Simulation summary

compound & space group & system & method & {015} Wulff area fraction [%] \\
\hline
Hf9Hg5C8 & #164 & face: (0 1 5) & DFT-r2SCAN & 38 \\